DFT results

Task: estimate the r²SCAN result for diffusion of the pair of substitutional Si and a vacancy on Ta sites along the Σ7 (21-30) twin boundary in WC-type TaN (remark: not checked against measurements).
Answer: migration barrier (along [0001]) 3.77 eV and migration barrier (along [4-510]) 5.67 eV

Task: estimate the PBEsol at r²SCAN's lattice result for the Be_i-Zn_Ga associate in wurtzite gallium mononitride (Cs geometry, charge q = +1).
Answer: mean distance from Be to 2 N neighbours (for the defect's Be) 1.663 Å

Q: What does PBEsol ΔSCF on r²SCAN+rVV10 geometries give for an O atom (in C4H10AlO4; bonded to 2 O) of the adsorbed product of the step O-AlMe(OiPr)* + O3 → O-Al(OiPr)(OOOMe)* (earlier: AlMe2(OiPr) monomer binds at O-H and loses Me as CH4) on (0001)-oriented α-Al2O3 with its surface hydroxylated to 15.3 bridging OH per nm² (surface coverage 0.73 nm⁻²) (remark: not checked against measurements; the product may have lower forms; less sure, as electrons probably drifted into a level that the hole pulls down)?
A: The core-level O 1s binding-energy shift (relative to O bonded to 2 O in gaseous O3) is -8.52 eV.

Q: What does TASK on r²SCAN geometries give for monoclinic β-Ga2O3 (C2/m) with 8.33% of the Ga atoms replaced by Mn (3.2×10²¹ cm⁻³) (charge-neutral periodic doping, site bonded to 6 oxygen atoms, cell fixed to the undoped r2SCAN lattice, dopant site symmetry m, no spin-orbit interaction) (remark: not checked against measurements; another form is close in energy, and other methods may prefer it)?
A: The mean energy of the majority-spin Mn d level in the valence band (above the valence band edge) is -0.20 eV, the bottom of the majority-spin Mn d level in the valence band (above the valence band edge) is -0.91 eV, the top of the majority-spin Mn d level in the valence band (above the valence band edge) is 0.13 eV, the filling of the majority-spin Mn d level in the valence band is 100 % and the share on Mn of the majority-spin Mn d level in the valence band is 31 %.

Q: What does RPBE ΔSCF on r²SCAN+rVV10 geometries give for an S atom (bonded to H and C, and to Ni of the surface) of intact adsorbed BuSH on clean NiSi(010) slab (Miller indices referred to the Pnma cell with b shortest) (surface coverage 0.89 nm⁻²) (remark: not checked against measurements; the thin slab distorts; the surface is metastable, as it has a lower form; at best metastable, as a reacted form is lower)?
A: The core-level S 2p3/2 binding-energy shift (relative to S bonded to H and C in gaseous BuSH, after adding the adsorbate-free surface's work function) is -0.81 eV.

Q: What does PBEsol at r²SCAN's lattice give for N on P's site next to a vacancy of Ga in zinc-blende GaP (F-43m) (charge -3, C3v symmetry)?
A: The mean distance from N to 3 Ga neighbours (for the defect's N, 64-site cell, one k-point) is 1.914 Å.

Q: What does harmonic transition-state theory on RPBE//rev-vdW-DF2 give for the reaction N2* → 2 N* on Si-terminated tetragonal WSi2(112) precovered with 14.5 Si per nm² (supercell area of 1.24 nm²) (remark: the surface itself rearranges; the layer rearranges into a lower form than its reference; an adsorbed state may be short-lived; the barrier may be far too high, as the path may not begin at the reactant's lowest pose; the search may have missed a lower arrangement of the layer)?
A: The log10 of the forward rate constant in s⁻¹ (200 °C) is -7.9, the log10 of the forward rate constant in s⁻¹ (300 °C) is -5.0 and the log10 of the forward rate constant in s⁻¹ (400 °C) is -2.9.

Task: estimate the HSE06 on r²SCAN geometries result for a Zn atom (bonded to 4 O; 3.30 Å from the defect) at an O vacancy with one H 3.4 Å away (charge -1; as H on metal; the missing O was bonded to 2 Ga and 2 Zn; the metals nearest to the vacant site are Zn at 1.3 Å, Zn at 1.6 Å, Ga at 2.3 Å, In at 2.8 Å and Ga at 3.2 Å) in amorphous phase of InGaZnO4 (3 K/ps quench) (remark: such values missed their lab check; a learned potential made the glass; it may ionize in a larger cell; metals trap two of the electrons, and in HSE06 such forms are almost never as stable as charge +1).
Answer: quadrupole coupling C_Q of ⁶⁷Zn -14.9 MHz

Q: What does HSE06 (relaxed in HSE06) give for interstitial H in amorphous Sn-Zn-O with an Sn/Zn atomic ratio of 1/2 (154-atom cell, configuration 1, Fermi energy at the conduction band edge, ½H2 reference) (remark: a learned potential made the glass; not checked against measurements; includes a lasting rearrangement of the glass)?
A: The formation energy at the most stable site (charge -1, as a hydroxyl beside two trapped electrons) is -0.32 eV.

Q: What does PBEsol give for N at the coincidence-site interface joining Rh(111) to TiN(001) (A = 1.00 nm² per solute, coincidence lattice of 16:11 surface meshes, azimuthal rotation 4.3°, TiN strained by 2.4% and -0.8%) (remark: the same calculation in r2SCAN missed its lab check; an idealized interface, with no sites tried inside the TiN)?
A: The Rice-Wang change in the work of separation per solute atom (negative if embrittling) (solute on the TiN fracture surface) is 0.43 eV.

Q: What does HSE06 give for Co_C in diamond (carbon) (total magnetization (μB): 2 for q = -1, 3 for q = -2) (remark: such values missed their lab check)?
A: The relaxation energy (charge -1, from the geometry of charge -2) is 0.22 eV, the Huang Rhys factor (charge -1, from the geometry of charge -2) is 4.1, the effective phonon energy (charge -1, along the -1/-2 configuration coordinate) is 54 meV, the relaxation energy (charge -2, from the geometry of charge -1) is 0.23 eV, the Huang Rhys factor (charge -2, from the geometry of charge -1) is 4.2 and the effective phonon energy (charge -2, along the -1/-2 configuration coordinate) is 55 meV.

Q: What does rev-vdW-DF2//r²SCAN+rVV10 give for the reaction NH2(g) + H* → NH3(g) (abstraction by a radical) at a surface N atom on InN(000-1) surface with hydrogen adatoms (H on 3 of every 4 surface atoms, 1.30 nm² slab cell) (remark: not checked against measurements)?
A: The adsorption energy before reaction (negative if bound) is -0.73 eV, the reaction energy (from the separated reactants to the separated products) is -0.24 eV, the reaction energy (from the separated reactants to the adsorbed products, before desorption) is -0.66 eV and the desorption energy of the gaseous product is 0.41 eV.

Task: estimate the r²SCAN+rVV10 result for one CO molecule in TiSi2O6 glass (lowest-energy interstitial site of one cell, centre 3.06 Å from the nearest pristine host atom, shortest contact with the host C···O 2.88 Å, static configuration) (remark: a learned potential made the glass).
Answer: Bader charge of the molecule -0.02 e, bond length in the molecule 1.138 Å, largest displacement of an atom of the glass 0.06 Å and strain energy of the glass 0.01 eV

Task: estimate the r²SCAN with semicore states result for an O atom (bonded to 3 Ga at 1.84 to 1.97 Å) in amorphous Ga-Zn-O with Ga:Zn = 2:1 (quenched structure 4, no defects) (remark: such values missed their lab check; a learned potential made the glass).
Answer: quadrupole coupling C_Q of ¹⁷O 4.65 MHz

Task: estimate the ωB97M-V/SMD//B3LYP-D4 result for H3O⁺-mediated Si–O bond hydrolysis in SiF3–OSiH3 (SiO2 cluster model) in aqueous solution (6 added explicit waters, c(etchant) = 1 mol/L, along the associative path) (remark: this method missed its lab check; rough, as its top isn't a saddle; probably too high, as the hydronium must stay beside the bond).
Answer: Gibbs energy barrier at 25 °C (largest rise from the reactants or any minimum reached first) 42.5 kJ/mol, log10 of the Eyring rate per bond in s⁻¹ (25 °C, 1 mol/L of etchant) 5.3 and log10 of the second-order Eyring rate constant per bond in L mol⁻¹ s⁻¹ (25 °C, dilute limit) 5.3

Task: estimate the r²SCAN result for an O vacancy holding one H (charge 0; as H on metal; the missing O was bonded to 2 In and 2 Ga; nearest metals Ga at 1.7 Å, Ga at 2.3 Å, In at 2.4 Å, In at 2.6 Å and Ga at 3.6 Å) in amorphous In-Ga-O with In:Ga = 1:2 (remark: not checked against measurements; a learned potential made the glass; it may ionize in a larger cell; this form is never the stable one in HSE06).
Answer: standard deviation of the whole ESR pattern from In, Ga and H hyperfine splittings 123.3 mT, standard deviation of the whole ESR pattern from In, Ga and H hyperfine splittings (without the nucleus that adds most) 27.8 mT and participation ratio of the spin (as a share of a cell of about 180 atoms) 0.030